Computed values

With ωB97X-D3(BJ), we obtain for the homogeneous gas-phase protolytic reaction between Ru(CH3O)F4 and CH3OH producing Ru(CH3O)2F3 and HF (remark: a ground state's spin is unsure) a length of the new ruthenium–oxygen bond in the first reaction product of 1.79 Å, a Mayer bond index for the Ru-O bond formed in the first product of 1.09 and a first product's Hirshfeld charge on ruthenium of 0.87 e. With ωB97X-D3(BJ), we obtain for the gas-phase oxygen atom transfer reaction Ru(CH2CHCHCH2)(CO)2 + N2O → RuO(CH2CHCHCH2)(CO)2 + N2 a length of the new ruthenium–oxygen bond in the first reaction product of 1.71 Å, a Mayer bond index for the Ru-O bond formed in the first product of 1.68 and a first product's Hirshfeld charge on ruthenium of 0.45 e. Calculations on the reactant complex of the gas-phase ligand exchange Ru(acac)2(CO)2 + Al(CH3)2Cl → Ru(acac)Cl(CO)2 + Al(acac)(CH3)2 (singlet; acac: acetylacetonate) with ωB97X-D3(BJ) yield a distance between the Ru and O atoms whose bond is broken in the reaction of 2.07 Å, a Mayer bond order for the ruthenium–oxygen bond that undergoes cleavage in the reaction of 0.69, a distance between the Al and Cl atoms whose bond is broken in the reaction of 2.18 Å, a Mayer bond order for the aluminum–chlorine bond that undergoes cleavage in the reaction of 0.96, a Ru-Cl internuclear distance for the bond formed in going from reactants to products of 4.65 Å and a Ru-Cl Mayer bond order (bond formed by the reaction) of 0.00. With ωB97X-D3(BJ), we obtain for the gas-phase protolysis Ru(acac)2(CO)2 + HCOOH → Ru(HCOO)(acac)(CO)2 + Hacac (Hacac: acetylacetone (enol), acac: acetylacetonate) a length of the new ruthenium–oxygen bond in the first reaction product of 2.10 Å, a Mayer bond index for the Ru-O bond formed in the first product of 0.95, a first product's Hirshfeld charge on ruthenium of 0.46 e, a H-O distance (new bond, second product) of 1.01 Å and a Mayer bond order of the new H-O bond in the second product of 0.86.